Computed values

| Compound | Symmetry | Case | Method | E_f [eV per atom] | measured |
|---|---|---|---|---|---|
| SnHf2O5 | No. 62 | - | r2SCAN+rVV10 | -3.19 | - |
| WMnSrO6 | No. 11 | - | r2SCAN+U | -2.37 | - |
| Ti9Y11N20 | No. 143 | non-spin-polarized | DFT (r2SCAN) | -1.83 | - |
| SrScZrN3 | Pmmn | - | DFT (r2SCAN) | -1.64 | - |
| Pd2Ni | No. 139 | - | DFT (r2SCAN) | -0.02 | - |
| CuAgSF6 | No. 1 | - | r2SCAN+rVV10 | -1.62 | - |
| Ti3PtP2 | Pnma | - | r2SCAN+rVV10 | -1.03 | - |
| NbSbSe4 | P-1 | - | r2SCAN+rVV10 | -0.60 | - |
| Gd2Sr2O5 | No. 160 | - | DFT (r2SCAN) | -3.25 | - |
| Cu19Pd13 | No. 225 | - | DFT (r2SCAN) | -0.11 | - |
| TaAu3Se4 | No. 215 | - | r2SCAN+rVV10 | -0.29 | - |
| NiRuO3(OH) | Pm | - | r2SCAN+U | -1.19 | - |
| BaFeSi4O10 | P4/ncc | - | r2SCAN+U | -3.00 | - |
| PtScGe2As5 | No. 2 | - | r2SCAN+rVV10 | -0.53 | - |
| Cu2HoO4 | No. 15 | - | hybrid DFT (HSE06) | -1.74 | - |
| Mn4NbP5 | No. 31 | non-spin-polarized | DFT (r2SCAN) | -0.48 | - |
| Cu6ZnO4 | I222 | - | r2SCAN+U+rVV10 | -0.72 | - |
| Sn3InAuRb4 | No. 9 | - | DFT (r2SCAN) | -0.38 | - |
| ZnCdTe2 | No. 122 | - | r2SCAN+rVV10 | -0.52 | - |
| Hf5C2 | No. 166 | - | DFT (r2SCAN) | -0.61 | - |
| V2SrO4Se2 | No. 1 | - | DFT (r2SCAN) | -2.24 | - |
| FeRbSiO4 | No. 149 | - | DFT (r2SCAN) | -2.38 | - |
| LiNbO3-type InFeO3 | No. 161 | - | DFT (r2SCAN) | -1.72 | - |
| NbBiO5 | No. 144 | - | r2SCAN+rVV10 | -1.89 | - |
| O34Te16F30 | No. 1 | - | hybrid DFT (HSE06) | -1.34 | - |
| TiBN2 | No. 5 | - | DFT (r2SCAN) | -1.60 | - |
| Co3FeN | No. 221 | - | DFT (r2SCAN) | -0.01 | - |
| Nb2RuO7 | No. 14 | - | r2SCAN+rVV10 | -2.40 | - |
| Tl2MoO6 | P321 | - | DFT (r2SCAN) | -1.30 | - |
| Ge3N4 | Cmcm | - | DFT (r2SCAN) | 0.42 | Ge3N4 (phase not stated): formation enthalpy = -15.7 kcal/mol (298 K) |
| TaPmBr8 | No. 2 | - | r2SCAN+rVV10 | -1.41 | - |
| Cu3SiO5 | No. 11 | - | DFT (r2SCAN) | -1.41 | - |